DFT results

Q: What does HSE06 give for hydrogen interstitial (H_i) in amorphous In-Mg oxide with In:Mg = 5:1 (145-atom sample no. 3, Fermi level at the conduction band minimum, against ½H2) (remark: a learned potential made the glass; the activation energy is too high, to judge by measurements on In-Ga-Zn oxides)?
A: The E_form,min + E_mig (long-range), charge +1 is -0.07 eV.

Q: What does HSE06 (relaxed in HSE06) give for H interstitial in amorphous In-Ga-Zn-O (In:Ga:Zn = 5:1:3) (168-atom sample no. 5, Fermi level at the conduction band minimum, against ½H2) (remark: a learned potential made the glass; the activation energy is too high, to judge by measurements; the highest saddle's energy is only estimated)?
A: The E_form,min + E_mig (long-range), charge +1 is -0.01 eV.